Computed values

Task: estimate the DFT-LDA result for orthorhombic Ga3P2As(010) surface (Imm2, no. 44) (11.7 Å film).
Answer: surface formation energy 0.98 J/m^2

Q: What does PBE0@PBE give for the (11-20) surface of NaAlSSe (R3m) (5.4 Å film)?
A: The calculated band-gap energy is 3.42 eV.